Simulation summary

We ran GGA-PBE on Pt3PdGe4 [Pm] (-2% uniaxial strain along [010]) and found that its density of states N(E) averaged over approximately EF ± 0.2 eV is 0.271 states/eV per atom, its E_strained − E_unstrained is 2.344 meV atom⁻¹ and its stress along the uniaxial loading direction (positive for tension) is -2.041 GPa. We ran GGA-PBE on the platinum silicide Pt2Si [#194] and found that its density of states N(E) averaged over approximately EF ± 0.2 eV is 0.412 states/eV per atom. When a 2D sheet of V2S3Se is calculated with AM05, the density of states N(E) averaged over approximately EF ± 0.2 eV is 0.673 states/eV per atom, the electron spin polarization in an energy window around EF is -16.49 % and the largest atomic spin magnetic moment is 0.665 μ_B. When TiTaSiGe [#59] (+2.4% biaxial strain in the (100) plane) is calculated with r²SCAN, the density of states N(E) averaged over approximately EF ± 0.2 eV is 0.411 states/eV per atom, the E_strained − E_unstrained is 12.26 meV atom⁻¹ and the avg. in-plane stress (+ = tension) is 5.052 GPa. When the titanium palladium nickel silicide Ti2PdNiSi4 [#6] is calculated with GGA-PBEsol, the density of states N(E) averaged over approximately EF ± 0.2 eV is 0.452 states/eV per atom. We ran GGA-PBE on the iridium nickel silicide IrNiSi2 [#31] (-1.5% biaxial strain in the (001) plane) and found that its density of states N(E) averaged over approximately EF ± 0.2 eV is 0.178 states/eV per atom, its E_strained − E_unstrained is 6.711 meV atom⁻¹ and its avg. in-plane stress (+ = tension) is -5.281 GPa. When intermetallic Hf3Zr [#25] is calculated with PBE+SOC, the density of states N(E) averaged over approximately EF ± 0.2 eV is 0.822 states/eV per atom and the Fermi-surface average of vF is 3.208 10⁵ m/s. When NbMoS3Se [P3m1] (at 3 GPa) is calculated with r²SCAN, the density of states N(E) averaged over approximately EF ± 0.2 eV is 0.430 states/eV per atom.